Computed values

HSE06 + spin-orbit coupling run on AgInGa4Te8 (C2) finished: intrinsic thermopower at 600 K with a scattering rate proportional to the density of states = -571 μV K⁻¹, intrinsic thermopower at 900 K with a scattering rate proportional to the density of states = -416 μV K⁻¹
r2SCAN run on geikielite (magnesium titanium trioxide) (R-3), calculated at 600 K finished: heat-carrier mean free path (median) = 16 nm, median group velocity of heat-carrying phonons = 4.7 km s⁻¹, thermal-conductivity-weighted median phonon lifetime = 3.2 ps
r2SCAN run on tricopper silicide (Pm-3m) finished: root-mean-square displacement of Cu along one axis at 0 K = 0.043 Å, root-mean-square displacement of Si along one axis at 0 K = 0.051 Å
r2SCAN run on NaAg3O2 (Ibam), calculated at 300 K finished: grain-interior phonon thermal conductivity parallel to a at 100 nm grain size = 1.1 W m⁻¹ K⁻¹, lattice thermal conductivity along the b axis within a single 100 nm grain = 1.6 W m⁻¹ K⁻¹, lattice contribution to the thermal conductivity along c within one grain of size 100 nm = 3.0 W m⁻¹ K⁻¹
r2SCAN run on InP4N7 (Pmn2_1), calculated at 600 K finished: grain-interior phonon thermal conductivity parallel to a at 100 nm grain size = 2.6 W m⁻¹ K⁻¹, lattice thermal conductivity along the b axis within a single 100 nm grain = 4.1 W m⁻¹ K⁻¹, lattice contribution to the thermal conductivity along c within one grain of size 100 nm = 3.6 W m⁻¹ K⁻¹
r2SCAN run on SrPbGeO4 (P2_12_12_1), calculated at 600 K finished: upper cut-off frequency enclosing 50% of the integrated spectral thermal conductivity κ(ω) for 100 nm grains = 35 cm-1, upper cut-off frequency enclosing 90% of the integrated spectral thermal conductivity κ(ω) for 100 nm grains = 218 cm-1
r2SCAN run on CuNb(PO4)2 (P21/m), at 300 K finished: upper cut-off frequency enclosing 50% of the integrated spectral thermal conductivity κ(ω) for 100 nm grains = 62 cm-1, upper cut-off frequency enclosing 90% of the integrated spectral thermal conductivity κ(ω) for 100 nm grains = 231 cm-1
r2SCAN run on La3CuSnS7 (P6_3) finished: formation energy = -1.79 eV/atom
r2SCAN run on Rh2CoSn (I4/mmm) finished: average on-site IFC (Rh) = 150 N/m, average on-site IFC (Co) = 108 N/m, average on-site IFC (Sn) = 198 N/m
r2SCAN run on indium metaphosphate (Cc) (remark: signs depend on the cell's orientation) finished: piezoelectric charge coefficient d11 = 0.5 pC/N, piezoelectric charge coefficient d12 = 0.7 pC/N, piezoelectric charge coefficient d13 = 1.4 pC/N, piezoelectric charge coefficient d15 = 1.9 pC/N, piezoelectric charge coefficient d24 = -4.4 pC/N, piezoelectric charge coefficient d26 = -0.8 pC/N
r²SCAN+U run on beta-uranous-uranic oxide (remark: without LO-TO splitting) finished: ω_max(Γ) = 814 cm-1
HSE06 + spin-orbit coupling run on TaB (Cmcm), holes finished: S at carrier concentration 1e+18 cm⁻³ and T = 600 K = -24 μV K⁻¹, S at carrier concentration 1e+19 cm⁻³ and T = 600 K = -24 μV K⁻¹, S at carrier concentration 1e+20 cm⁻³ and T = 600 K = -24 μV K⁻¹, S at carrier concentration 1e+21 cm⁻³ and T = 600 K = -23 μV K⁻¹
r2SCAN run on NaCaP3O9 (P-1) (remark: without LO-TO splitting) finished: ω_max(Γ) = 1291 cm-1
r2SCAN run on DyAl3 (P6_3/mmc) finished: unscreened plasma energy ħω_pl = 4.5 eV, Fermi velocity vF (rms) = 0.80 ×10⁶ m/s, ħω_ln = 22 meV, α²F(ω)/ω-weighted RMS phonon energy = 26 meV, Eliashberg function moment 2∫ω α²F(ω) dω = 160 meV², phonon energy at which the cumulative electron-phonon coupling λ(ω) reaches half its total = 25 meV
r²SCAN + spin-orbit coupling run on HfOs (Pm-3m), hole carriers (remark: The undoped crystal's own electrons and holes change the coefficient by 10 μV/K or more up to 10²¹ per cm³ at 300 K, up to 10²¹ at 600 K and up to 10²¹ at 900 K, and the second set's often at heavier doping and lower temperature too. Those values hang on the overlap, and on giving electrons and holes the same relaxation time. HSE06 gives these bands no gap) finished: S at carrier concentration 1e+18 cm⁻³ and T = 300 K = 4 μV K⁻¹, S at carrier concentration 1e+19 cm⁻³ and T = 300 K = 4 μV K⁻¹, S at carrier concentration 1e+20 cm⁻³ and T = 300 K = 5 μV K⁻¹, S at carrier concentration 1e+21 cm⁻³ and T = 300 K = 6 μV K⁻¹
r²SCAN+rVV10 run on SrAl2Sb2 (R-3m) finished: first moment of the normalized strontium partial phonon density of states = 104 cm-1, first moment of the normalized aluminum partial phonon density of states = 252 cm-1, first moment of the normalized antimony partial phonon density of states = 110 cm-1